{"compound": "Pb2Ge8SeS3Te6", "space_group": "Cm, no. 8", "method": "HSE06 hybrid DFT", "remark": "doubtful: it includes the strain energy of another functional's geometry", "enthalpy of mixing ΔH_mix from the Cm end members PbGe4S2Te3 and PbGe4Se2Te3 [meV atom⁻¹]": 0.629}